Simulation summary

[r2SCAN] KV3O12SeTe (P63, #173): crystal density = 3.84 g/cc, formation energy with respect to competing phases = 2 meV per atom, cohesion energy = 4.97 eV per atom
[r2SCAN+rVV10] InRbSi2Te6 (P1, #1): crystal density = 4.80 g/cc, formation energy with respect to competing phases = -5 meV per atom, cohesion energy = 3.23 eV per atom
[vdW-DF-cx] Au3AgBr4 (P222, #16): crystal density = 8.21 g/cc
[r2SCAN+rVV10] BiMgCs (P4/nmm, #129): crystal density = 5.40 g/cc, cohesion energy = 2.36 eV per atom
[r2SCAN+rVV10] Ti2CaO4 (C2/m, #12): crystal density = 3.94 g/cc, formation energy with respect to competing phases = 117 meV per atom, cohesion energy = 6.56 eV per atom, total DOS at the Fermi energy = 0.29 per eV per atom
[PBEsol] Ca3Sc5Al4 (P4/mmm): crystal density = 2.63 g/cc, total DOS at the Fermi energy = 0.64 per eV per atom
[r2SCAN] YPt2 (Fd-3m): crystal density = 14.23 g/cc, formation energy with respect to competing phases = 45 meV per atom, cohesion energy = 6.33 eV per atom, total DOS at the Fermi energy = 0.45 per eV per atom
[r2SCAN] HgB2S4 (P-1): crystal density = 3.52 g/cc, formation energy with respect to competing phases = 32 meV per atom, cohesion energy = 3.91 eV per atom
[r2SCAN] Rb2PtCl4 (P4/mmm): crystal density = 3.70 g/cc, formation energy with respect to competing phases = 0 meV per atom, cohesion energy = 3.36 eV per atom
[r2SCAN] W2AlTlO8 (P-3m1, #164): crystal density = 6.07 g/cc, formation energy with respect to competing phases = 18 meV per atom, cohesion energy = 6.06 eV per atom
[r2SCAN] CuGa2SbTe2 (I-4m2): crystal density = 5.76 g/cc, cohesion energy = 3.07 eV per atom
[r2SCAN+rVV10] PdScAs (F-43m, #216): crystal density = 6.70 g/cc, formation energy with respect to competing phases = 89 meV per atom, cohesion energy = 5.05 eV per atom